r2SCAN+rVV10 gives MoB (001) [I4₁/amd] on top of PrCd (100) [Pm3̄m] a work of separation per unit area of 2.97 J/m2, a minimum distance across the interface d_min of 2.57 Å and a contact potential difference of 1.80 eV.

r2SCAN+rVV10 with HSE06 band edges predicts that HoHg (111) [Pm3̄m] on Li₂O (111) [Fm3̄m] (remark: this method failed a lab check: a barrier's change between two metals on one substrate; 4f levels left out) has a φBn of 1.92 eV and a φBp of 4.75 eV.

r2SCAN gives Hf3Si2 on H-terminated diamond(110) an energy per unit interface area of 1.14 J/m2.

r2SCAN+rVV10 gives AlAs (110) [F4̄3m] on top of BiFeO₃ (112̄0) [R3c] a work of separation per unit area of 1.99 J/m2, a minimum distance across the interface d_min of 1.75 Å and a dipole-induced potential shift at the interface of 0.34 eV.

r2SCAN+rVV10 gives Co (111) [Fm3̄m] on top of NiO (100) [Fm3̄m] (remark: this method failed a lab check: work of separation) a work of separation per unit area of 1.89 J/m2.

r2SCAN+rVV10 with HSE06 band edges predicts that Ti₅Se₄ (100) [I4/m] on MgSiN₂ (010) [Pna2₁] (remark: this method failed a lab check: a barrier's change between two metals on one substrate) has a φBn of 2.70 eV and a φBp of 2.88 eV.

r2SCAN+rVV10 with HSE06 band edges gives Ba₂ZnN₂ (001) [I4/mmm] on top of AgAlS₂ (101) [I4̄2d] a valence-band edge of the film above that of the substrate of 2.32 eV and a conduction-band edge of the film above that of the substrate of 0.32 eV.

r2SCAN gives IrGa on InGaAs₂ (110) an energy per unit interface area of 0.73 J/m2.